r2SCAN run on La2NH3 (space group C2/m, monoclinic) finished: H 1s orbital occupancy per atom = 1.2, VBM-referenced center of mass of the occupied H 1s partial DOS = -2.16 eV
r2SCAN+rVV10 run on La2Bi2TeSe (space group P4mm, tetragonal) finished: La 5d orbital occupancy per atom = 1.9, La 4f orbital occupancy per atom = 0.2, centre of gravity of the occupied La 4f states with respect to the Fermi energy = -1.51 eV, Bi 6s orbital occupancy per atom = 1.7, centre of gravity of the occupied Bi 6s states with respect to the Fermi energy = -10.60 eV, Bi 6p orbital occupancy per atom = 3.3
r2SCAN run on Pd3Ge (palladium germanide) (space group Cmcm, orthorhombic) finished: Pd 4d orbital occupancy per atom = 9.3, centre of gravity of the occupied Pd 4d states with respect to the Fermi energy = -2.96 eV, Ge 4s orbital occupancy per atom = 1.4, centre of gravity of the occupied Ge 4s states with respect to the Fermi energy = -9.59 eV, Ge 4p orbital occupancy per atom = 2.6, centre of gravity of the occupied Ge 4p states with respect to the Fermi energy = -4.59 eV
r2SCAN run on Zr5InSb2 (space group I4/mcm) finished: Sb 5s orbital occupancy per atom = 1.5, centre of gravity of the occupied Sb 5s states with respect to the Fermi energy = -10.26 eV, Sb 5p orbital occupancy per atom = 3.6, centre of gravity of the occupied Sb 5p states with respect to the Fermi energy = -3.67 eV
r2SCAN run on intermetallic BaCu2Zn (space group R3m, rhombohedral) finished: Ba 5p orbital occupancy per atom = 6.0, centre of gravity of the occupied Ba 5p states with respect to the Fermi energy = -14.28 eV, Cu 3d orbital occupancy per atom = 9.8, centre of gravity of the occupied Cu 3d states with respect to the Fermi energy = -3.07 eV, Zn 3d orbital occupancy per atom = 10, centre of gravity of the occupied Zn 3d states with respect to the Fermi energy = -7.55 eV
r2SCAN run on intermetallic Ba2AgAu (space group Amm2, orthorhombic) finished: Ba 5p orbital occupancy per atom = 6.0, centre of gravity of the occupied Ba 5p states with respect to the Fermi energy = -14.40 eV, Ag 4d orbital occupancy per atom = 9.9, centre of gravity of the occupied Ag 4d states with respect to the Fermi energy = -5.06 eV, Au 5d orbital occupancy per atom = 9.8, centre of gravity of the occupied Au 5d states with respect to the Fermi energy = -4.52 eV
r2SCAN run on intermetallic MgCu5Al2 (space group P4/mmm, tetragonal) finished: Cu 3d orbital occupancy per atom = 9.8, centre of gravity of the occupied Cu 3d states with respect to the Fermi energy = -3.59 eV, Al 3p orbital occupancy per atom = 3.1, centre of gravity of the occupied Al 3p states with respect to the Fermi energy = -3.67 eV
r2SCAN run on Mo2CoB2 (molybdenum cobalt boride) (space group P4/mbm, tetragonal) finished: Mo 4d orbital occupancy per atom = 5.2, centre of gravity of the occupied Mo 4d states with respect to the Fermi energy = -3.72 eV, Co 3d orbital occupancy per atom = 7.7, centre of gravity of the occupied Co 3d states with respect to the Fermi energy = -2.87 eV, B 2p orbital occupancy per atom = 2.5, centre of gravity of the occupied B 2p states with respect to the Fermi energy = -4.88 eV
r2SCAN+rVV10 run on SrCdIn2Cl6 (strontium cadmium indium chloride) (space group P4mm, tetragonal) finished: Cd 4d orbital occupancy per atom = 10, VBM-referenced center of mass of the occupied Cd 4d partial DOS = -7.08 eV, In 5s orbital occupancy per atom = 1.9, VBM-referenced center of mass of the occupied In 5s partial DOS = -1.66 eV, In 5p orbital occupancy per atom = 0.7, Cl 3p orbital occupancy per atom = 5.7
r2SCAN+rVV10 run on K3Ce2USe6 (space group C2/m) finished: U 5f orbital occupancy per atom = 3.2, VBM-referenced center of mass of the occupied U 5f partial DOS = -0.12 eV, Se 4p orbital occupancy per atom = 4.8, VBM-referenced center of mass of the occupied Se 4p partial DOS = -3.16 eV
r2SCAN run on Sr2Pt2Ga3Sn (space group Cm) finished: Pt 5d orbital occupancy per atom = 9.1, centre of gravity of the occupied Pt 5d states with respect to the Fermi energy = -3.62 eV, Ga 4s orbital occupancy per atom = 1.3, centre of gravity of the occupied Ga 4s states with respect to the Fermi energy = -6.25 eV, Ga 4p orbital occupancy per atom = 2.4, centre of gravity of the occupied Ga 4p states with respect to the Fermi energy = -2.88 eV
r2SCAN run on intermetallic Sc2Pd3Ag3 (space group P63/mmc, hexagonal) finished: Sc 3d orbital occupancy per atom = 1.7, centre of gravity of the occupied Sc 3d states with respect to the Fermi energy = -3.04 eV, Pd 4d orbital occupancy per atom = 9.4, centre of gravity of the occupied Pd 4d states with respect to the Fermi energy = -3.43 eV, Ag 4d orbital occupancy per atom = 9.8, centre of gravity of the occupied Ag 4d states with respect to the Fermi energy = -5.75 eV